Calculated properties

Crystal & System & Theory & Remark & Quadrupole coupling constant C_Q of ¹¹⁵In [MHz] \\
\hline
a-InGaZnO (In:Ga:Zn = 1:1:2) & In atom (bonded to 6 O; 2.82 Å from the defect) at interstitial H (charge +1; as a hydroxyl; nearest metals Zn at 2.5 Å, Zn at 2.6 Å, In at 2.7 Å, In at 2.8 Å and Ga at 2.9 Å) & HSE06 on r2SCAN geometries & such values missed their lab check, which had only other elements; a learned potential made the glass; includes a lasting rearrangement of the glass & 197 \\